Calculated properties

| Crystal | System | Method | Remark | Vertical ionization energy [eV] | Adiabatic ionization energy [eV] |
|---|---|---|---|---|---|
| gaseous SbH(tBu)2 | name: bis(tert-butyl)hydridoantimony | r²SCAN-D4//ωB97X-D3(BJ) | not checked against measurements | 7.82 | 7.37 |